| compound | symmetry | case | theory | result | observed |
|---|---|---|---|---|---|
| alpha-Li₂O | - | - | PBEsol | static k value 7.4 | static permittivity 8.1 (single crystal, 298 K) |
| In2GaAsSb2 | P3m1 | at 1.5 GPa | PBE | a-axis lattice constant 4.443 Å; c-axis lattice parameter 10.89 Å; density 5.508 g/cm3; average nearest-neighbour interatomic distance 2.667 Å; shortest Ga–neighbor distance in the first coordination shell 2.658 Å; longest Ga–neighbour distance in the first coordination sphere 2.700 Å | - |
| monoclinic AgBeN | P2₁/c, #14 | - | PET-MAD-S 1.6 (machine-learned potential) | lowest zone-center optical phonon frequency (negative if imaginary) 46.13 cm^-1 | - |
| rhombohedral MnVO₃ | R3̄, #148 | P = 1.5 GPa | PBE | maximum spin magnetic moment on a single atom 4.065 μB | - |
| cubic GaSb | - | lattice parameters set to GaBi values | LDA | bulk modulus K 34 GPa | unstrained GaSb (F-43m): bulk modulus 56.5 GPa |
| monoclinic ordered NiGe₀.₅Si₀.₅ | Cm, #8 | - | rev-vdW-DF2 | computed band gap 0.00 eV | - |
| trigonal ordered AlAs₀.₅Sb₀.₅ | P3m1, #156 | - | PBE | a-axis lattice constant 4.219 Å; c-axis lattice parameter 6.954 Å; density 3.882 g/cm3; average nearest-neighbour interatomic distance 2.545 Å | - |
| Pt5S4 | P21/c | - | r²SCAN | ΔH_f -0.42 eV/atom | - |